DFT results

| formula | case | theory | remark | result |
|---|---|---|---|---|
| a-GaZnO (Ga:Zn = 1:1) | Ga atom (bonded to 4 O at 1.80 to 1.86 Å) (the higher in coupling of 2 such), defect-free, quenched sample 1 | r²SCAN | such values missed their lab check; a learned potential made the glass; the sign means little, as η is near 1 | NQCC C_Q for Ga-71 13.8 MHz; η (EFG) 0.98 |
| amorphous In-Ga-Zn-O (In:Ga:Zn = 3:1:2) | Ga atom (bonded to 6 O at 1.94 to 2.15 Å), defect-free, quenched sample 2 | LAK on r²SCAN geometries | such values missed their lab check; a learned potential made the glass | NQCC C_Q for Ga-71 18.8 MHz |
| amorphous In-Ga-Zn-O (In:Ga:Zn = 2:2:1) | Ga atom (bonded to 4 O at 1.79 to 1.94 Å), defect-free, quenched sample 1 | r²SCAN with semicore states | such values missed their lab check; a learned potential made the glass | NQCC C_Q for Ga-71 23.1 MHz |
| a-InGaO (In:Ga = 1:2) | Ga atom (bonded to 4 O; 3.92 Å from the defect) at interstitial H (charge -1; as a hydroxyl; nearest metals Ga at 2.5 Å, In at 2.6 Å, Ga at 2.6 Å, In at 2.8 Å and Ga at 2.9 Å) | r²SCAN | such values missed their lab check; a learned potential made the glass; metals trap two of the electrons, and in HSE06 such forms are almost never as stable as charge +1; includes a lasting rearrangement of the glass | NQCC C_Q for Ga-71 8.1 MHz; η (EFG) 0.19 |
| amorphous In-Ga-Zn-O (In:Ga:Zn = 1:3:2) | Ga atom (bonded to 4 O at 1.81 to 1.92 Å), defect-free, quenched sample 7 | r²SCAN | such values missed their lab check; a learned potential made the glass | NQCC C_Q for Ga-71 19.5 MHz; η (EFG) 0.30 |
| a-GaZnO (Ga:Zn = 1:2) | Ga atom (with a share of the trapped electrons; neighbours O at 1.88, 1.89 and 1.90 Å; nearest metal Ga at 2.56 Å; 1.6 Å from the defect) at an O vacancy (charge 0; the missing O was bonded to 2 Ga and 1 Zn; nearest metals Ga at 1.6 Å, Ga at 1.6 Å, Zn at 2.9 Å, Zn at 3.4 Å and Zn at 3.4 Å) | HSE06 on r²SCAN geometries | such values missed their lab check; a learned potential made the glass; includes a lasting rearrangement of the glass | NQCC C_Q for Ga-71 -13.9 MHz; η (EFG) 0.74 |
| amorphous In-Ga-Zn oxide (In:Ga:Zn = 1:2:1) | Ga atom (bonded to 4 O; 2.89 Å from the defect) at interstitial H (charge +1; as a hydroxyl; nearest metals Ga at 2.3 Å, Zn at 2.4 Å, Ga at 2.5 Å, Zn at 2.7 Å and Ga at 2.9 Å) | r²SCAN | such values missed their lab check; a learned potential made the glass | NQCC C_Q for Ga-71 31.9 MHz; η (EFG) 0.58 |
| a-InGaZnO4 | Ga atom (bonded to 6 O at 1.92 to 2.22 Å), defect-free, quenched sample 6 | r²SCAN | such values missed their lab check; a learned potential made the glass | NQCC C_Q for Ga-71 12.1 MHz; η (EFG) 0.55 |
| a-Ga2O3 | Ga atom (bonded to 5 O at 1.91 to 2.09 Å), defect-free, quenched sample 1 | r²SCAN | such values missed their lab check; a learned potential made the glass | NQCC C_Q for Ga-71 -19.0 MHz; η (EFG) 0.27 |
| amorphous In-Ga-Zn-O (In:Ga:Zn = 4:2:3) | Ga atom (bonded to 4 O at 1.80 to 1.89 Å) (the higher in coupling of 2 such), defect-free, quenched sample 2 | HSE06 on r²SCAN geometries | such values missed their lab check; a learned potential made the glass | NQCC C_Q for Ga-71 17.5 MHz |
| amorphous In-Ga-Zn-O (In:Ga:Zn = 1:4:1) | Ga atom (bonded to 5 O; 2.84 Å from the defect) at an O vacancy (charge 0; the missing O was bonded to 3 Ga; nearest metals Ga at 1.6 Å, Ga at 1.7 Å, Ga at 2.4 Å, Ga at 2.8 Å and Ga at 3.2 Å) | r²SCAN | such values missed their lab check; a learned potential made the glass | NQCC C_Q for Ga-71 -16.0 MHz; η (EFG) 0.62 |
| amorphous In-Ga-Zn-O (In:Ga:Zn = 1:3:6) | Ga atom (neighbours O at 1.82, 1.83 and 1.91 Å; H at 1.60 Å; nearest metal Zn at 2.97 Å; 1.6 Å from the defect) at interstitial H (charge -1; as H on metal; nearest metals Ga at 1.6 Å, Zn at 2.0 Å, Zn at 2.1 Å, Zn at 3.2 Å and Zn at 3.3 Å) | HSE06 on r²SCAN geometries | such values missed their lab check; a learned potential made the glass; usually not the lowest form at this charge | NQCC C_Q for Ga-71 17.0 MHz; η (EFG) 0.64 |